Computed values

Zn2SSe in P6_3mc was studied in PET-MAD-S 1.6 (machine-learned potential), where its formation enthalpy equals -0.93 eV per atom.
Fe2RhCo in Cmcm was studied in DFT-PBE, where its cell parameter a equals 5.863 Å, its lattice parameter b equals 8.310 Å, its lattice parameter c equals 4.126 Å, its density equals 9.037 g/cm^3, its mean distance to the closest neighbouring atom equals 2.497 Å and its minimum first-shell distance around Rh equals 2.524 Å.
HfAuGa in P-6m2 was studied in DFT (r2SCAN), where its mean density of states in a window of roughly ±0.2 eV centred on E_F equals 0.455 states/eV per atom.
Pb4SOSeTe in Pm was studied in rVV10, where its V/N equals 30.0 Å^3/atom.
Within DFT (r2SCAN), MgZn2S3 in Cm (Cm-type ordering) is found to have a theoretical band gap of 2.98 eV.
Eu3AlBi3 in Cmce was studied in PBE+U, where its magnetic moment per atom equals 3.00 μ_B/atom.
CoSnN2 in P3m1 was studied in DFT-PBE, where its density equals 6.544 g/cm^3, its mean distance to the closest neighbouring atom equals 2.007 Å, its cell parameter a equals 3.295 Å, its lattice parameter c equals 5.551 Å and its ⟨d⟩ from the Co site to its 4 NNs equals 1.965 Å.
SnGe2STe2 in Cm was studied in DFT-PBE (remark: doubtful), where its orientationally averaged effective hole mass (harmonic average) equals 0.168 m_e.